At the r2SCAN+rVV10 level, CoPtGa2Te6 (space group P-31m) shows a formation enthalpy of -0.20 eV per atom.
At the r2SCAN+U+rVV10 level, triclinic HoCoFeCl7 (space group P-1, No. 2) shows a formation enthalpy of -1.71 eV per atom.
At the r2SCAN+U level, tetragonal BeMnO2 (space group P4_12_12, No. 92) shows a formation enthalpy of -2.44 eV per atom.
According to DFT (r2SCAN), triclinic La2Fe2GaGe3 (space group P1, No. 1) has a formation enthalpy of -0.58 eV per atom.